Calculated properties

r2SCAN meta-GGA predicts that substitutional Al on the Zn site complexed with the O vacancy in wurtzite ZnO has a minimum energy found with respect to the nearest pair for charge +3 and defect–defect distance 3.23 Å of -0.30 eV, a minimum energy found with respect to the nearest pair for charge +3 and defect–defect distance 3.79 Å of -0.43 eV and a minimum energy found with respect to the nearest pair for charge +3 and defect–defect distance 4.57 Å of -0.46 eV.
r2SCAN meta-GGA gives O on P's site next to Te on P's site in zinc-blende GaP (F-43m) a minimum energy found with respect to the nearest pair for charge +2 and defect–defect distance 5.45 Å of 0.10 eV.